Simulation summary

[PBE+D3] CSi3 (No. 160) (remark: doubtful): N(E) within ~0.4 eV of EF = 0.198 states/eV per atom
[DFT (PBEsol)] (1 0 0) Li2Mg surface (No. 63), 7.3 Å slab (remark: doubtful): N(E) within ~0.4 eV of EF = 0.586 states/eV per atom
[revTPSS] Ti2NbVSi8 (No. 25), silicon-site germanium (Ge_Si) (site 1 of 8), 12.5% Ge doping: N(E) within ~0.4 eV of EF = 0.440 states/eV per atom
[DFT-LDA] HfZrTiN3 (No. 156), hafnium-site lead (Pb_Hf), 1 out of 4: N(E) within ~0.4 eV of EF = 0.311 states/eV per atom
[PBE+SOC] C15 CaPt2 (Fd-3m), Au substituting for Pt, 25% Au: N(E) within ~0.4 eV of EF = 0.521 states/eV per atom
[r2SCAN meta-GGA] Hf3Si2 (P4/mbm), Zr substituting for Hf (6-fold site), 1 in 18: N(E) within ~0.4 eV of EF = 0.623 states/eV per atom
[DFT (PBE)] metallic silver (Ag) (No. 225), substitutional iron (Fe_Ag), 3.7% Fe doping: N(E) within ~0.4 eV of EF = 0.409 states/eV per atom, spin polarization ratio near the Fermi energy = -26.96 %, total magnetic moment per cell = 3.414 μB, maximum atom-resolved spin moment = 3.166 μB
[r2SCAN meta-GGA] TiTa3C3 (No. 160), carbon-site phosphorus (P_C) (site 1 of 3), 4.76% P doping: N(E) within ~0.4 eV of EF = 0.392 states/eV per atom
[DFT-LDA] Y4Pt4Sn3Ge (No. 215): N(E) within ~0.4 eV of EF = 0.945 states/eV per atom
[DFT (PBEsol)] BaAg5 (P6/mmm), Zn substituting for Ag (6-fold site), under -0.8% of biaxial strain in the (0001) plane, 6.67% Zn: N(E) within ~0.4 eV of EF = 0.439 states/eV per atom
[PBE+D3(BJ)] Mo3ReS8 (No. 25), sulfur-site bromine (Br_S) (site 1 of 4), 3.12% Br doping: N(E) within ~0.4 eV of EF = 0.308 states/eV per atom
[PBEsol+D3(BJ)] KPb2 (Fd-3m): N(E) within ~0.4 eV of EF = 0.354 states/eV per atom
[WC] HfZrC2 (No. 166): N(E) within ~0.4 eV of EF = 0.155 states/eV per atom
[PW91] HfGeSi (F222): N(E) within ~0.4 eV of EF = 0.315 states/eV per atom
[r2SCAN meta-GGA] Li3TlTe3 (No. 221) (remark: doubtful): N(E) within ~0.4 eV of EF = 0.329 states/eV per atom
[r2SCAN meta-GGA] Hf8C5 (No. 166), hafnium-site titanium (Ti_Hf) (3-fold site), 1 out of 16: N(E) within ~0.4 eV of EF = 0.377 states/eV per atom
[AM05] AuAg9In2 (No. 123), indium-site lead (Pb_In), 1 out of 4 (remark: doubtful): N(E) within ~0.4 eV of EF = 0.304 states/eV per atom
[DFT-LDA] In6Te7Se (No. 12), near pair: N(E) within ~0.4 eV of EF = 0.264 states/eV per atom
[revPBE] CrHf2CN2 (P3m1): N(E) within ~0.4 eV of EF = 0.184 states/eV per atom, spin polarization ratio near the Fermi energy = -40.30 %, maximum atom-resolved spin moment = 2.162 μB
[DFT (PBEsol)] Sn2Ge3Si7 (No. 156), neutral germanium monovacancy (V_Ge) (site 1 of 3), calculated in a cell of 36 atoms: N(E) within ~0.4 eV of EF = 0.180 states/eV per atom
[DFT (PBEsol)] MoRu3 (No. 194), molybdenum-site vanadium, 16.7% V doping: N(E) within ~0.4 eV of EF = 1.019 states/eV per atom
[RPBE] AlB2-type titanium diboride, neutral hydrogen in an interstitial position (H_i), calculated in a cell of 24 atoms: N(E) within ~0.4 eV of EF = 0.169 states/eV per atom
[DFT (PBE)] TiInO3 (No. 161): N(E) within ~0.4 eV of EF = 0.493 states/eV per atom, spin polarization ratio near the Fermi energy = 51.32 %, maximum atom-resolved spin moment = 0.417 μB
[r2SCAN meta-GGA] Al3Ag (No. 221): N(E) within ~0.4 eV of EF = 0.334 states/eV per atom
[LAK] SnSi5C3Ge3 (No. 6): N(E) within ~0.4 eV of EF = 0.060 states/eV per atom
[optB88-vdW] Pt3PdGe2Si2 (No. 6), neutral germanium antisite on the palladium site (Ge_Pd), calculated in a cell of 32 atoms: N(E) within ~0.4 eV of EF = 0.307 states/eV per atom
[r2SCAN meta-GGA] V2AlC MAX phase (P63/mmc), neutral Al-on-V antisite, 32-atom cell: N(E) within ~0.4 eV of EF = 0.501 states/eV per atom
[DFT (PBEsol)] IrNiSi2 (No. 25), silicon-site tin (Sn_Si) (site 4 of 6), 16.7% Sn doping: N(E) within ~0.4 eV of EF = 0.351 states/eV per atom
[DFT-LDA] Au5Sb (No. 155): N(E) within ~0.4 eV of EF = 0.281 states/eV per atom
[r2SCAN meta-GGA] TiSnSe (P3m1), Cl substituting for Se, 1 in 9: N(E) within ~0.4 eV of EF = 0.701 states/eV per atom
[DFT (PBE)] RuRhAl2 (No. 123), rhodium-site gold (Au_Rh), 12.5% Au doping: N(E) within ~0.4 eV of EF = 0.316 states/eV per atom
[DFT (PBEsol)] HfTaSi2 (R-3m), neutral Si vacancy, 28-atom cell: N(E) within ~0.4 eV of EF = 0.421 states/eV per atom